Calculated properties

We ran r2SCAN+rVV10 on Fm-3m CaF2(111) on Fm-3m CoSi2(111) (remark: this method missed its lab check) and found that its static permittivity of the film's bulk crystal along the normal is 7.05 and its electronic permittivity of the film's bulk crystal along the normal is 2.20.
We ran r2SCAN+rVV10 with HSE06 band edges on rhombohedral MgAl2Se4(0001) grown on orthorhombic Sr3P4(010) and found that its valence offset (film less substrate) is -1.43 eV and its conduction offset (film less substrate) is -0.97 eV.
We ran a dielectric-dependent hybrid + SOC on KTaO3/NaTa0.75Sb0.25O3 on SrTiO3(001) (remark: this method failed a lab check: barrier for electrons) and found that its electron barrier from the first layer into the second is 0.620 eV.
We ran DFT-r2SCAN on oxygen interstitial at the NiSi(100)/Si(111) interface (1.3 x 10^14 cm^-2) (remark: another sort of site lies lower; an idealized interface; this method failed its lab check) and found that its electron barrier is 0.30 eV and its hole barrier is 0.47 eV.
We ran r2SCAN+rVV10 on F-43m AlSb(110) on P42/mnm NiF2(110) and found that its work of separation is 0.60 J/m², its shortest distance across is 1.83 Å and its interface dipole is -0.51 eV.
When hexagonal ZrNi3(10-10) on hexagonal PtSn(10-10) is calculated with r2SCAN+rVV10, the work of separation is 3.50 J/m², the shortest distance across is 2.59 Å and the contact potential is -0.59 eV.
We ran r2SCAN+rVV10 on Pm-3m CsPbF3(110) on P63/mmc BN(0001) and found that its work of separation is 0.28 J/m², its shortest distance across is 2.82 Å and its interface dipole is 0.15 eV.
When β-PbF2(110) on cubic PbSe(110) is calculated with r2SCAN+rVV10, the work of separation is 0.60 J/m², the shortest distance across is 2.63 Å and the interface dipole is -0.51 eV.
When a Cr3Si/ZnO(10-10) Schottky contact is calculated with DFT-r2SCAN, the interface energy is 1.63 J/m².
We ran r2SCAN+rVV10 with HSE06 band edges on monoclinic MoO2(10-1) on orthorhombic RuAs2(010) (remark: this method failed a lab check: a barrier's change between two metals on one substrate) and found that its electron barrier is -0.02 eV and its hole barrier is 1.02 eV.
When a TaB/ZnS(110) Schottky contact is calculated with r2SCAN with HSE06 band edges (remark: this method failed its lab check), the electron barrier is 1.09 eV and the hole barrier is 2.26 eV.
When a Be/GaP(100) Schottky contact is calculated with r2SCAN with HSE06 band edges (remark: this method failed a lab check: a barrier's change between two contacts on one III–V crystal; this method failed a lab check: a barrier's change between two nitrides or other such compounds on Si or Ge), the electron barrier is 0.98 eV and the hole barrier is 1.25 eV.